Simulation summary

BaLiSb (P4/nmm) | PET-MAD-S 1.6 (machine-learned potential) | minimum optical phonon frequency ω_min at the Γ point (imaginary modes negative) 63.00 cm-1
BIMg2N2 (C2/c) | MACE-MPA-0 (machine-learned potential) | minimum optical phonon frequency ω_min at the Γ point (imaginary modes negative) 49.78 cm-1
ordered In0.5Al1.5NAs (P3m1) | PBEsol | minimum optical phonon frequency ω_min at the Γ point (imaginary modes negative) 44.37 cm-1
Ir4SrY (F-43m) | PET-OMat-S (machine-learned potential) | minimum optical phonon frequency ω_min at the Γ point (imaginary modes negative) 51.82 cm-1